DFT results

At the r²SCAN level, a neutral H interstitial in MnRu2As [Fm-3m] (32-atom cell, from the pure elements) shows a defect formation energy of 1.14 eV.
At the r²SCAN level, a neutral As-on-Ga antisite (AsGa) (site 2 of 3) in Ga3In4PAs6 [P1] (28-atom cell, chemical potentials of the pure elements) shows a defect formation energy of 2.29 eV.
At the PBEsol level, a neutral N interstitial in TaNb8 [I4/mmm] (27-atom cell, Ta-rich) shows a defect formation energy of -2.71 eV.
At the rev-vdW-DF2 level, a neutral vacancy on the Se sublattice (VSe) (site 3 of 3) in ordered WS0.5Se1.5 [Imm2] (24-atom cell, chemical potentials of the pure elements) (remark: doubtful: it includes the strain energy of another functional's geometry) shows a defect formation energy of 2.92 eV.
According to r²SCAN, a neutral Mn-on-Cu antisite (MnCu) (6-fold site) in Cu2MnTeO6 [R3] (40-atom cell, chemical potentials of the pure elements) (remark: doubtful: it includes the strain energy of another functional's geometry) has a defect formation energy of -4.39 eV.
According to rVV10, a neutral vacancy on the Pt sublattice (VPt) (site 3 of 4) in Sn2Pt9Hf [P4/mmm] (24-atom cell, chemical potentials of the pure elements) (remark: doubtful: it includes the strain energy of another functional's geometry) has a defect formation energy of 0.45 eV.
According to HSE06, a neutral Ti-on-Mo antisite in Ti2MoSi2 [P4/mbm] (40-atom cell, from the pure elements) (remark: doubtful: it includes the strain energy of another functional's geometry) has a defect formation energy of -0.34 eV.
According to r2SCAN+rVV10, a neutral Ga-on-Al antisite (GaAl) (next to 1 N) in AlGa2NP2 [Cm] (36-atom cell, chemical potentials of the pure elements) has a defect formation energy of 0.46 eV.